First-principles data

r²SCAN + SOC predicts that negative charge carriers (e⁻) in huntite-type HoAl3B4O12 has a Seebeck coefficient at 900 K and a carrier concentration of 1e+18 cm⁻³ of -782 uV/K, a Seebeck coefficient at 900 K and a carrier concentration of 1e+19 cm⁻³ of -583 uV/K, a Seebeck coefficient at 900 K and a carrier concentration of 1e+20 cm⁻³ of -384 uV/K and a Seebeck coefficient at 900 K and a carrier concentration of 1e+21 cm⁻³ of -182 uV/K. DFT-r2SCAN predicts that BaBe2N2 in I4/mcm has an ω_LO,max of 1036 cm^-1. DFT-r2SCAN predicts that ZnMgS2 in P-4m2 (remark: signs depend on the cell's orientation) has a SHG coefficient d31 of -4.13 pm/V. r²SCAN and HSE06 predicts that wurtz-stannite FeCu2SiS4 has a static k value of 8. r²SCAN + SOC predicts that HgP2 in P63/mmc (remark: The undoped crystal's own electrons and holes change the coefficient by 10 μV/K or more up to 10¹⁹ per cm³ at 600 K and up to 10²⁰ at 900 K, and the second set's often at heavier doping and lower temperature too. Those values, of which some even have their sign reversed, hang on the gap, and on giving electrons and holes the same relaxation time. r2SCAN usually makes a gap too narrow. HSE06 gives these bands a gap of 0.27 eV) has a 300 K thermoelectric power (TEP) without doping of -121 uV/K, a 600 K thermoelectric power (TEP) without doping of -115 uV/K and a 900 K thermoelectric power (TEP) without doping of -85 uV/K. r²SCAN + SOC gives electrons in type-II clathrate Ge in Fd-3m (remark: The undoped crystal's own electrons and holes change the coefficient by 10 μV/K or more up to 10¹⁸ per cm³ at 900 K, and the second set's often at heavier doping and lower temperature too. Those values hang on the gap, and on giving electrons and holes the same relaxation time. r2SCAN usually makes a gap too narrow. In the DFT code and without spin-orbit coupling, HSE06 gives these bands a gap of 1.43 eV) a Seebeck coefficient at 900 K and a carrier concentration of 1e+18 cm⁻³ of -534 uV/K, a Seebeck coefficient at 900 K and a carrier concentration of 1e+19 cm⁻³ of -348 uV/K and a Seebeck coefficient at 900 K and a carrier concentration of 1e+20 cm⁻³ of -164 uV/K. HSE06 + SOC gives holes in Ag3AsO4 in R3c a (S²σ/τ)_max at T = 300 K of 17 ×10¹⁰ W/(m K² s), a (S²σ/τ)_max at T = 600 K of 24 ×10¹⁰ W/(m K² s) and a (S²σ/τ)_max at T = 900 K of 25 ×10¹⁰ W/(m K² s). r²SCAN + SOC predicts that p-type conduction in PdY6Br10 in P-1 (remark: The undoped crystal's own electrons and holes change the coefficient by 10 μV/K or more up to 10¹⁹ per cm³ at 600 K and up to 10²⁰ at 900 K, and the second set's often at heavier doping and lower temperature too. Those values, of which some even have their sign reversed, hang on the gap, and on giving electrons and holes the same relaxation time. r2SCAN usually makes a gap too narrow. HSE06 gives these bands a gap of 0.72 eV) has a (S²σ/τ)_max at T = 300 K of 7.2 ×10¹⁰ W/(m K² s), a (S²σ/τ)_max at T = 600 K of 11 ×10¹⁰ W/(m K² s) and a (S²σ/τ)_max at T = 900 K of 10 ×10¹⁰ W/(m K² s). r²SCAN+U gives BaNi2P2O8 in R-3 an rms thermal displacement of Ba atoms parallel to c at 298 K of 0.107 Å, a root-mean-square displacement of barium perpendicular to the c axis at 298 K of 0.089 Å, an rms thermal displacement of Ni atoms parallel to c at 298 K of 0.083 Å, a root-mean-square displacement of nickel perpendicular to the c axis at 298 K of 0.064 Å, an rms thermal displacement of P atoms parallel to c at 298 K of 0.072 Å and a root-mean-square displacement of phosphorus perpendicular to the c axis at 298 K of 0.061 Å. r²SCAN + SOC predicts that p-type conduction in GeS2 in I-42d has a Seebeck coefficient at 900 K and a carrier concentration of 1e+18 cm⁻³ of 825 uV/K, a Seebeck coefficient at 900 K and a carrier concentration of 1e+19 cm⁻³ of 627 uV/K, a Seebeck coefficient at 900 K and a carrier concentration of 1e+20 cm⁻³ of 429 uV/K and a Seebeck coefficient at 900 K and a carrier concentration of 1e+21 cm⁻³ of 232 uV/K. r²SCAN+U gives Li2Fe3SnO8 in Cc a calculated VBM–CBM gap of 0.2 eV. r²SCAN and r²SCAN+rVV10 gives ErTlTe2 in R-3m a static k value of 20.